Calculated properties

Q: What does r2SCAN meta-GGA give for Mg<sub>6</sub>PdCu (I4/mmm, no. 139)?
A: The absolute value of the nuclear quadrupole coupling constant of copper is 6.88 MHz and the highest Cu NQR frequency is 3.44 MHz.